{"compound": "palladium platinum germanide (PdPt5Ge3)", "space_group": "Amm2", "method": "r²SCAN+SOC", "volume per atom [Å^3/atom]": 15.4}
{"compound": "zinc bismuth manganese oxide (ZnBi2MnO6)", "space_group": "R3", "system": "neutral Zn-on-Bi antisite (ZnBi) (site 1 of 2), pure-element reservoirs, 30-atom supercell", "method": "r²SCAN+rVV10", "formation enthalpy [eV]": 1.12}
{"compound": "PdAu4Al", "space_group": "Amm2", "system": "(010) surface, 4.0 Å film", "method": "DFT-PBEsol", "surface formation energy [J m⁻²]": 1.36}
{"compound": "SnZnSeTe", "system": "neutral Se monovacancy (VSe) in a sheet, pure-element reservoirs, 36-atom supercell", "method": "r²SCAN+SOC", "remark": "doubtful: it includes the strain energy of another functional's geometry", "formation enthalpy [eV]": 3.44}
{"compound": "ordered CuAl0.5In0.25Ga0.25O2", "space_group": "C2/m", "method": "hybrid DFT (HSE06)", "crystal density [g/cm3]": 5.781, "average nearest-neighbour interatomic distance [Å]": 1.885, "a-axis lattice constant [Å]": 10.46, "unit cell dimension b [Å]": 6.000, "lattice constant c [Å]": 6.661, "∠(a, c) of the conventional cell [deg]": 121.5}
{"compound": "lithium rhenium oxide (Li5ReO6)", "space_group": "C2/m", "system": "Ni at the Li position (NiLi) (site 1 of 3), on 1 of 20 sublattice sites", "method": "PBEsol+SOC", "net magnetic moment of the simulation cell (spin only) [μB]": 1.075, "largest single-site spin moment (m_max) [μB]": 1.383, "maximum absolute site-resolved orbital moment m_orb [μB]": 0.164}
{"compound": "barium palladium sulfide (BaPd2S4)", "space_group": "P21/m", "system": "Bi at the S position (BiS) (next to 1 S), on 1 of 16 sublattice sites", "method": "GAM", "calculated gap between the highest occupied and lowest unoccupied levels [eV]": 0.000}
{"compound": "PtAuAgZn", "space_group": "P4mm", "system": "(110) surface, 8.1 Å film", "method": "OFR2", "remark": "doubtful", "D(E) averaged from about 0.2 eV below to about 0.2 eV above EF [states/eV per atom]": 0.365}
{"compound": "Nb-Mo-Cu compound Nb5Mo4Cu", "space_group": "P4/mmm", "system": "(101) slab, 9.4-Å-thick slab", "method": "r²SCAN+SOC", "remark": "doubtful: it includes the strain energy of another functional's geometry", "surface formation energy [J m⁻²]": 3.05}
{"compound": "yttrium orthoscandate", "space_group": "Pnma", "system": "Ti at the Sc position (TiSc), on 1 of 8 sublattice sites", "method": "CAM-B3LYP", "calculated gap between the highest occupied and lowest unoccupied levels [eV]": 6.184, "net magnetic moment of the simulation cell (spin only) [μB]": 1, "largest single-site spin moment (m_max) [μB]": 0.754}
{"compound": "K2MgH4Cr2O10", "space_group": "P-1", "method": "PBEsol+U", "calculated largest energy gap near the Fermi level [eV]": 3.160, "calculated gap between the highest occupied and lowest unoccupied levels [eV]": 3.160}
{"compound": "scandium platinum telluride (Sc6PtTe2)", "space_group": "P-62m", "system": "(10-10) slab, 6.7-Å-thick slab", "method": "DFT (r2SCAN)", "WF [eV]": 3.32}
{"compound": "TaWS3Se", "space_group": "Pm", "system": "2D slab, 1-layer", "method": "vdW-DF2", "remark": "doubtful", "WF [eV]": 5.87}
{"compound": "barium nickel trioxide", "space_group": "P63mc", "system": "Al at the Ni position (AlNi), on 1 of 6 sublattice sites", "method": "HISS", "calculated largest energy gap near the Fermi level [eV]": 2.549, "calculated gap between the highest occupied and lowest unoccupied levels [eV]": 1.166, "net magnetic moment of the simulation cell (spin only) [μB]": 1, "largest single-site spin moment (m_max) [μB]": 0.324}
{"compound": "strontium titanium aluminum oxide (Sr2TiAlO6)", "space_group": "Fm-3m", "system": "neutral Sr monovacancy (VSr), supercell size: 40 atoms", "method": "r²SCAN+rVV10", "D(E) averaged from about 0.4 eV below to about 0.4 eV above EF [states/eV per atom]": 0.627}
{"compound": "ordered Cd0.5Zn0.5Te", "space_group": "Pmc21", "system": "(110) slab, 7.7-Å-thick slab", "method": "hybrid DFT (HSE06)", "ionization energy [eV]": 5.79}
{"compound": "K2HOCl", "space_group": "P21/m", "method": "DFT (r2SCAN)", "ΔHf [eV per atom]": -1.75}
{"compound": "Lu-Au-In compound Lu2Au2In", "space_group": "P4/mbm", "system": "(100) slab, 7.7-Å-thick slab", "method": "r²SCAN+SOC", "remark": "doubtful", "D(E) averaged from about 0.2 eV below to about 0.2 eV above EF [states/eV per atom]": 0.621}
{"compound": "rubidium zirconium bromide (Rb2ZrBr6)", "system": "thin (111)-oriented layer, thickness: approx. 12 Å, indexing: ordered cell, substitution: K for outermost Rb", "method": "DFT (r2SCAN)", "calculated lowest direct bandgap [eV]": 3.196}
{"compound": "Mo-Pt-Ni compound MoPtNi2", "space_group": "I-4m2", "system": "(100) slab, 3.6-Å-thick slab", "method": "DFT-PBEsol", "WF [eV]": 5.18}
{"compound": "strontium nickel tin antimonide (Sr2Ni4SnSb3)", "space_group": "P-4m2", "system": "neutral Sb monovacancy (VSb) (4-fold site), supercell size: 30 atoms", "method": "DFT (r2SCAN)", "D(E) averaged from about 0.4 eV below to about 0.4 eV above EF [states/eV per atom]": 0.633}
{"compound": "HfSnSe2Te2", "space_group": "C2/m", "method": "DFT-PBEsol", "D(E) averaged from about 0.2 eV below to about 0.2 eV above EF [states/eV per atom]": 0.419}
{"compound": "Sr-Y-Pd compound Sr3YPd8", "space_group": "Cm", "system": "neutral Pd monovacancy (VPd) (site 1 of 4), pure-element reservoirs, 36-atom supercell", "method": "PET-OMAD-S (machine-learned potential)", "formation enthalpy [eV]": 1.84}
{"compound": "ordered Ba2SrAl0.5Ga0.5O", "space_group": "I4/mmm", "method": "DFT (LDA)", "calculated band gap [eV]": 0.00}
{"compound": "Fe3Co4", "system": "(001) film, about 10 Å thick ({100} on the underlying cubic axes)", "method": "DFT-PBEsol", "WF [eV]": 4.16}
{"compound": "Ca-La-Ag-Au compound CaLa2Ag3Au3", "space_group": "P-62m", "method": "DFT-PBEsol", "calculated band gap [eV]": 0.00}
{"compound": "magnesium palladium fluoride (MgPdF4)", "space_group": "Cmmm", "system": "(010) slab, 6.7-Å-thick slab", "method": "HISS", "remark": "doubtful", "CBM depth below vacuum [eV]": 6.73}
{"compound": "Fe-Rh-Au-Ga compound FeRh4AuGa2", "space_group": "P4/mmm", "system": "neutral Au monovacancy (VAu), pure-element reservoirs, 32-atom supercell", "method": "DFT-PBEsol", "formation enthalpy [eV]": 1.37}
{"compound": "copper silver molybdenum telluride (CuAg3Mo2Te8)", "space_group": "F222", "method": "SG4", "calculated band gap [eV]": 0.00}
{"compound": "Ti8CN3", "space_group": "P-4m2", "system": "neutral Ti monovacancy (VTi) (site 3 of 4), pure-element reservoirs, 24-atom supercell", "method": "mBEEF", "remark": "doubtful: it includes the strain energy of another functional's geometry", "formation enthalpy [eV]": 4.52}
{"compound": "silver chromium gallium fluoride (Ag2CrGaF8)", "space_group": "Cmmm", "system": "(010) slab, 11.4-Å-thick slab", "method": "DFT (r2SCAN)", "CBM depth below vacuum [eV]": 4.30}
{"compound": "Ti2GeN", "space_group": "R-3m", "system": "(11-20) surface, 9.0 Å film", "method": "DFT-PBEsol", "surface formation energy [J m⁻²]": 2.03}